Simulation summary

At the PBEsol ΔSCF on r2SCAN+rVV10 geometries level, a surface Ti atom (bonded to 8 Si, and to F of the adsorbate; 0.1 Å above the adsorbate-free surface's top heavy atom) beside intact adsorbed SiF4 on bare C54-TiSi2(001) (coverage 0.64 per nm²) (remark: its lab check passed, but had no case like this; the thin slab distorts; the surface is metastable, as it has a lower form; a bond of the surface opens) shows an EB(Ti 2p3/2) − EB(substrate Ti 2p3/2) of 0.79 eV.